DFT results

When AuGeRh2 in P4/mmm (in the unit cell of Rh2CuGe) is calculated with HSE06 hybrid DFT (remark: without LO-TO splitting), the highest-frequency Γ mode without LO–TO splitting is 311 cm-1.